1. intermetallic TiNb₂Mo₃ [Amm2]: DFT-PBEsol polycrystalline longitudinal elastic wave velocity vl 5.778 km s⁻¹, vt (polycrystal) 2.711 km s⁻¹, Debye temperature from elastic wave velocities 360.2 K
2. HfSn2SSe5 [P3m1]: r2SCAN+D3(BJ) enthalpy of formation -0.86 eV/atom
3. NbWMoC₃ (niobium tungsten molybdenum carbide) [Amm2]: MS-B86bl cell volume per atom 10.7 A^3/atom
4. Ge9Sn5 [R3m]: DFT-r2SCAN cell volume per atom 27.1 A^3/atom
5. Sr₂Ca₂Zn₂P₂BiSb [Cm]: PET-OMAD-S (machine-learned potential) cell volume per atom 25.9 A^3/atom
6. ZrTaSeTe₃ [P3m1]: rev-vdW-DF2 cell volume per atom 27.9 A^3/atom
7. Pd5Ni [P4/mmm]: PET-OMat-S (machine-learned potential) Hill-averaged shear modulus GH 49.52 GPa, Hill-averaged Young's modulus 134.9 GPa, single-crystal elastic constant C11 241.6 GPa, single-crystal elastic constant C12 103.4 GPa, single-crystal elastic constant C13 148.3 GPa, single-crystal elastic constant C33 189.2 GPa
8. Rh4Ni [I4/m], at 5 GPa: DFT-PBEsol density of states N(E) averaged over approximately EF ± 0.2 eV 1.450 states/eV per atom
9. MgZr2Ti [P4/mmm]: MACE-MPA-0 (machine-learned potential) cell volume per atom 21.5 A^3/atom
10. PN₂F₅ [P1]: BEEF-vdW (remark: doubtful) enthalpy of formation -1.95 eV/atom
11. NaLi₂P (sodium lithium phosphide) [Fm3̄m]: DFT-r2SCAN ρ_calc 1.877 g cm⁻³, mean nearest-neighbour (NN) spacing 2.691 Å, a 6.215 Å, mean bond length between the P site and its 8 nearest neighbours 2.691 Å
12. α-Zn₂V₂O₇, ε_[001] = -1%, uniaxial: DFT-r2SCAN energy difference ΔE with respect to the unstrained lattice 0.483 meV/atom, uniaxial stress (+ tensile, − compressive) -1.164 GPa
13. intermetallic WIr [I4₁/amd]: DFT (LDA) enthalpy of formation -0.16 eV/atom
14. KNa2P [Pmmn]: DFT-r2SCAN enthalpy of formation -0.41 eV/atom
15. Pt₂AgS₃ (platinum silver sulfide) [P3̄m1]: MACE-MPA-0 (machine-learned potential) enthalpy of formation -0.32 eV/atom
16. CuInPbTe₃Se [P1]: DFT-PBEsol (remark: without LO-TO splitting) highest-frequency Γ mode without LO–TO splitting 196 cm⁻¹